First-principles data

compound; symmetry; case; functional; remark; result
Sc₄In₃N₇; C2/m; uniaxial strain ε = +2% along [010]; r²SCAN; doubtful; directionally averaged hole effective mass (harmonic mean) 0.544 mₑ
MnFe6Co; P4/mmm; P4/mmm order with 100% unlike pairs; r²SCAN+rVV10; -; "DOS within ~0.4 eV of EF 0.664 states/eV per atom; spin polarisation of the electronic states near the Fermi level -51.01 %; largest local magnetic moment (spin contribution) 3.364 μB"
Sb₂SeTe₂; -; atomically thin sheet; MS2; doubtful; electron affinity χ 4.11 eV
Bi7AsSe4; P3m1; -; WC; -; calculated band-gap energy 0.00 eV
AlN; -; sheet; PBEsol; -; IP 5.41 eV
Sn5C4Ge; R3m; -; PET-OMat-S (machine-learned potential); doubtful: it includes the strain energy of another functional's geometry; formation enthalpy 1.00 eV per atom
lutetium monosilicide (LuSi); Cmcm; -; r²SCAN; doubtful; cell volume per atom 19.8 Å3/atom
MnCo6; Cmcm; -; SevenNet-l3i5 (machine-learned potential); -; cell volume per atom 11.3 Å3/atom
V6OsGe; Pm-3; -; PBE; -; DOS within ~0.2 eV of EF 0.874 states/eV per atom
Si₂CO₂; I4̄m2; -; PBE+D3(BJ); -; "elastic constant C11 413.2 GPa; elastic constant C12 -21.37 GPa; elastic constant C13 24.93 GPa; elastic constant C33 47.32 GPa"
Hf3ZrO8; P1; +1.5% biaxial strain in the (001) plane; MACE-MPA-0 (machine-learned potential); -; "ΔE vs. the undeformed cell 7.241 meV per atom; mean in-plane normal stress in the tension-positive convention 6.675 GPa"
RuCo3GeSi3; R3; -; PET-OMat-S (machine-learned potential); -; "VRH shear modulus G 93.97 GPa; VRH Young's modulus 243.1 GPa; elastic constant C11 316.1 GPa; elastic constant C12 130.1 GPa; elastic constant C13 132.4 GPa; elastic constant C33 344.8 GPa"